Compound & Symmetry & System & Method & Mean electron effective mass [electron masses] \\
\hline
ScGa2AlN4 & P-42m, No. 111 & +1% biaxial strain in the (001) plane, other dimensions held & GGA-PBEsol & 0.26 \\